aluminum niobate (AlNbO4) (C2/c, no. 15) by DFT (r2SCAN) -> direction-averaged hole mass m_h (harmonic mean) 1.150 m_e
NaIrS2 (P-3m1) by vdW-DF3-opt2 -> direction-averaged hole mass m_h (harmonic mean) 0.901 m_e, VRH shear modulus G 41.55 GPa, E_Hill 105.8 GPa, elastic modulus C11 174.6 GPa, elastic modulus C12 61.33 GPa
Ba2GeO2S2 (P21/m) by N12 (remark: doubtful) -> direction-averaged hole mass m_h (harmonic mean) 1.569 m_e
InRhBr6 (C2, no. 5) by r2SCAN+rVV10 (remark: doubtful) -> direction-averaged hole mass m_h (harmonic mean) 2.083 m_e
Mn2ZrWO8 (Cmmm, no. 65) by r2SCAN+rVV10 (remark: not the ground state) -> direction-averaged hole mass m_h (harmonic mean) 0.648 m_e, highest spin moment of any atom 3.458 μ_B
ordered GaSe0.5S0.5 (R3m, no. 160) by DFT (LDA) -> direction-averaged hole mass m_h (harmonic mean) 0.272 m_e
B4AlSb2PAs2 (Imm2, no. 44) by SCAN -> direction-averaged hole mass m_h (harmonic mean) 0.228 m_e
InAl4N4As (I-4, no. 82) by TPSS -> direction-averaged hole mass m_h (harmonic mean) 1.903 m_e
Pb3S2I2 (C2/m, no. 12) by DFT (r2SCAN) -> direction-averaged hole mass m_h (harmonic mean) 0.410 m_e
scandium oxychloride (ScOCl) (Pmmn, no. 59), freestanding sheet, 2 monolayers by DFT (LDA) (remark: doubtful) -> direction-averaged hole mass m_h (harmonic mean) 0.730 m_e
Mg2Ga2S2Se3 (P-3m1, no. 164), freestanding sheet, 2 monolayers by DFT (LDA) -> direction-averaged hole mass m_h (harmonic mean) 0.355 m_e
ZrSnPtS6 (Cm), sheet, 1 layer by rVV10 -> direction-averaged hole mass m_h (harmonic mean) 0.413 m_e
AgSbS (Pnma) by DFT (r2SCAN) -> direction-averaged hole mass m_h (harmonic mean) 0.216 m_e
MoSSe (Pnnm, no. 58), freestanding sheet, 3 monolayers by r2SCAN+D3(BJ) -> direction-averaged hole mass m_h (harmonic mean) 0.935 m_e
double perovskite MgLa2PtO6 by r2SCAN+D3(BJ)-ATM -> direction-averaged hole mass m_h (harmonic mean) 2.036 m_e
CoI3 (C2/m, no. 12) by rVV10 -> direction-averaged hole mass m_h (harmonic mean) 1.414 m_e
In5GaP6 (C2, no. 5) by DFT-PBEsol -> direction-averaged hole mass m_h (harmonic mean) 0.133 m_e, VRH shear modulus G 34.82 GPa, E_Hill 89.49 GPa, polycrystalline Poisson's ratio ν (Hill average) 0.285, Vickers hardness (empirical model) 5.258 GPa
LiFeSn2O6 (C2/c, no. 15) by r2SCAN+rVV10 (remark: not the ground state; doubtful) -> direction-averaged hole mass m_h (harmonic mean) 4.026 m_e
Co3RhTe4Br4 (R3m, no. 160) by r2SCAN+rVV10 (remark: doubtful) -> direction-averaged hole mass m_h (harmonic mean) 2.158 m_e
tin selenide (SnSe) (P21/m, no. 11), freestanding sheet, 1-layer by DFT (LDA) (remark: doubtful: the cells may differ in a second way, such as a distortion that only some of them made, so their differences needn't come from the stated change) -> direction-averaged hole mass m_h (harmonic mean) 0.062 m_e
AgHg2GaSeS3 (Cm, no. 8) by hybrid DFT (HSE06) -> direction-averaged hole mass m_h (harmonic mean) 0.333 m_e, E_mix (ref. AgHg2GaSe4 and AgHg2GaS4, both I-42m) 3.229 meV atom⁻¹
Ag2GaBO4 (I-4, no. 82) by HSE03 (remark: doubtful) -> direction-averaged hole mass m_h (harmonic mean) 2.898 m_e
germanium disulfide (GeS2) (P21/c, no. 14) by HSEsol -> direction-averaged hole mass m_h (harmonic mean) 0.743 m_e
RbCdBiBr2Cl4 (C2, no. 5) by DFT (r2SCAN) -> direction-averaged hole mass m_h (harmonic mean) 4.048 m_e, E_mix (ref. RbCdBiBr6 and RbCdBiCl6, both P312) -1.122 meV atom⁻¹